DFT results

wurtzite ZnO [P63mc], Sn on Zn's site next to a vacancy of Zn, charge +1, spin 1/2, about C1 symmetry, nucleus: O with 4 Zn at 1.95 to 1.99 Å, 3.02 Å from the atom with the most spin by HSE06 → net p spin on the atom (in its PAW sphere) 0.030 electrons
amorphous Al2O3 with 7.2 OH per nm², reaction C4H11O3Si* + H* → C4H10 + H2O3Si* at a full inhibitor layer of butyltrihydroxysilane (bound by Si(nBu)(OH)3 + OH* → SiC4H11O3* + H2O; 3.6 per nm²), 1.11 nm² cell by r2SCAN+rVV10 (remark: this method missed its lab check on layers' densities and losses; a higher saddle may lie on the way; one patch of a glass that a learned potential made; the slab has a lower form) → activation barrier 1.98 eV
amorphous SiO2 film surface with an areal OH density of 4.1/nm², reaction Mo(CO)6 → Mo(CO)5* + CO at a full inhibitor layer of trimethoxy(phenyl)silane (bound by SiPh(OMe)3 + H* → SiC8H11O2* + CH4O; 2.1 per nm²), less one molecule per cell,, A = 1.45 nm² per cell by rev-vdW-DF2//r2SCAN+rVV10 (remark: not checked against measurements; one patch of a glass that a learned potential made; the reference layer relaxed to a lower form; the slab has a lower form) → transition-state energy (relative to the separated reactants) 0.66 eV, activation barrier (from the adsorbed state) 1.32 eV, shift of the transition-state energy by the inhibitor (inhibited less uninhibited surface, each at its best site) 0.14 eV, reaction energy (from the separated reactants to the adsorbed products) 0.27 eV, reaction energy (from the separated reactants to the separated products) 0.38 eV
amorphous Mo30Si45O25, melt-quenched by r2SCAN on PBEsol geometries (remark: its elements have begun to separate, so it may depend on the cell's size; a learned potential made the glass) → density of states at the Fermi level 0.31 states/(eV atom)